DFT results

compound, symmetry, case, functional, result
CdI2-type SiS2, "P-3m1, trigonal", -, HSE06+D3, average electron effective mass 0.38 m_0
SrTeSe2, "P4mm, tetragonal", -, PET-OMat-S (machine-learned potential), volume per atom 30.0 Å3/atom
Sr8SnPbO12, "R-3, rhombohedral", -1% uniaxial strain along [11-20], PET-MAD-S 1.6+D3(BJ) (machine-learned potential), volume per atom 15.5 Å3/atom
AuAlSe2, "I-42d, tetragonal", -, HSE, computed band gap 1.17 eV